[DFT-HSE06] diamond cubic Si (space group Fd-3m), Te_Si–Sn_Si center, ground-state structure at each charge state q (remark: a charge isn't stable at this strain): (+1/0) transition level above the valence band maximum under +2% biaxial (001) in-plane strain, for the lowest-energy orientation = 0.839 eV